First-principles data

crystal & space group & case & method & remark & binding energy (positive if they attract) (between neutral defects) [eV] \\
\hline
monoclinic hafnium(IV) oxide & P2$_{1}$/c & hafnium vacancy defect next to an oxygen vacancy defect & HSE06 hybrid DFT & the host may rearrange around v_Hf–v_O(0); the host may rearrange around v_Hf(0) & 6.19 \\